amorphous SiO2 with 4.1 OH per 100 Å² of surface, reaction OH* + BuNH2 → C4H10N* + H2O (BuNH2 = butylamine), in-plane cell area 1.45 nm², pressure of the gas 10 Pa
functional: transition-state theory on HSE06-D3(BJ)//r²SCAN+rVV10
remark: r2SCAN+rVV10 missed its lab check on sticking probabilities; a lower path may exist; one patch of a glass that a learned potential made; the slab has a lower form
log10 of the net turnover frequency in s⁻¹ at 150 °C, neglecting competing reactions: -8.3
log10 of the net turnover frequency in s⁻¹ at 250 °C, neglecting competing reactions: -5.7
log10 of the net turnover frequency in s⁻¹ at 350 °C, neglecting competing reactions: -5.0
log10 of the net turnover frequency in s⁻¹ at 450 °C, neglecting competing reactions: -4.5